First-principles data

Crystal	Theory	Remark	Electron barrier [eV]	Hole barrier [eV]
PtSi on Si(001), with segregated Ga	r2SCAN with HSE06 band edges	this method failed its lab check	0.80	0.32
GaN(000-1) contacted by In	r2SCAN with HSE06 band edges	this method failed its lab check	1.64	1.52